At the r²SCAN+rVV10 level, an m-ZrO2 (110) slab in vacuum (P21/c, 8 cation layers) (3 H2O adsorbed on each surface per 39 Å² cell) (remark: not checked against measurements) shows a surface stress along the cell's 5.29 Å edge (positive if tensile) of 0.91 N/m, a surface stress perpendicular to the cell's 5.29 Å edge (positive if tensile) of 0.36 N/m and a magnitude of the shear surface stress along the cell's 5.29 Å edge of 0.44 N/m.